Simulation summary

CaIrAl₂ in Cmcm, no. 63
functional: linear response in LDA
largest Stoner product: 0.34